1. monoclinic SnHgS in P2$_{1}$/m, monoclinic, electron carriers: r2SCAN + spin-orbit coupling (remark: The undoped crystal's own electrons and holes change the coefficient by 10 μV/K or more up to 10²⁰ per cm³ at 300 K, up to 10²⁰ at 600 K and up to 10²⁰ at 900 K, and the second set's often at heavier doping and lower temperature too. Those values, of which some even have their sign reversed, hang on the overlap, and on giving electrons and holes the same relaxation time. r2SCAN can close a real gap. HSE06 gives these bands no gap) highest power factor normalised by the relaxation time at 900 K with a Seebeck coefficient of magnitude no less than 100 microvolts per K 75 ×10¹⁰ W/(m K² s)
2. rhombohedral Sn$_{3}$MgCu$_{2}$S$_{8}$ in R-3m, rhombohedral, holes: r2SCAN + spin-orbit coupling (remark: The undoped crystal's own electrons and holes change the coefficient by 10 μV/K or more up to 10¹⁸ per cm³ at 600 K and up to 10¹⁹ at 900 K, and the second set's often at heavier doping and lower temperature too. Those values, of which some even have their sign reversed, hang on the gap, and on giving electrons and holes the same relaxation time. r2SCAN usually makes a gap too narrow. HSE06 gives these bands a gap of 1.40 eV) maximum PF/τ at 300 K 39 ×10¹⁰ W/(m K² s), maximum PF/τ at 600 K 52 ×10¹⁰ W/(m K² s), maximum PF/τ at 900 K 55 ×10¹⁰ W/(m K² s)
3. Ca2MgWN4 in Pmn21, electrons: HSE06 + spin-orbit coupling maximum PF/τ at 300 K 8.6 ×10¹⁰ W/(m K² s), maximum PF/τ at 600 K 19 ×10¹⁰ W/(m K² s), maximum PF/τ at 900 K 30 ×10¹⁰ W/(m K² s)
4. orthorhombic trizirconium tetranitride, holes: r2SCAN + spin-orbit coupling highest power factor normalised by the relaxation time at 300 K with a Seebeck coefficient of magnitude no less than 100 microvolts per K 3.9 ×10¹⁰ W/(m K² s)